Formula  Space group  System  Method  Remark  Result
ZnCu2Ni  P4/mmm  -  optB86b-vdW  -  DOS within ~0.2 eV of EF 0.283 states/eV per atom; mean Fermi speed 6.582 10⁵ m/s
SnAg2Sb  R3m  -  DFT-r2SCAN  -  DOS within ~0.2 eV of EF 0.386 states/eV per atom; mean Fermi speed 8.574 10⁵ m/s; orientationally averaged unscreened plasma frequency 5.901 eV; free-carrier plasma energy in the ab plane 5.528 eV; intraband plasma energy for polarisation parallel to the c axis 6.585 eV; orientationally averaged ρλ figure of merit 13.28 10⁻¹⁶ Ω m²
ThSi2-type YSi2  -  (110) plane strained biaxially by -1.5%  SCAN+rVV10  -  DOS within ~0.2 eV of EF 0.383 states/eV per atom; energy relative to the unstrained structure 5.907 meV atom⁻¹; mean in-plane stress σ∥ (positive = tensile) -2.954 GPa
Ti6AgGa  P-6m2  -  MS1  doubtful: the average over energy may be far from the value at the Fermi level itself, and can even change the other way  DOS within ~0.2 eV of EF 1.470 states/eV per atom